Simulation summary

r2SCAN run on amorphous InGaZnO4 of low density (5.53 g/cm³), O atom (neighbours Ga at 1.85 Å (which has 4 O), Zn at 1.92 Å (4 O), In at 2.14 Å (5 O), Zn at 2.42 Å (3 O); 2.54 Å from the defect) at an O vacancy (charge 0; the missing O was bonded to 1 Ga and 2 Zn; nearest metals Zn at 1.7 Å, Ga at 1.9 Å, Zn at 2.5 Å, Zn at 3.3 Å and Ga at 3.8 Å) (remark: such values missed their lab check; a learned potential made the glass; it may ionize in a larger cell) finished: ¹⁷O quadrupole coupling constant (C_Q) = 3.79 MHz, EFG tensor asymmetry = 0.61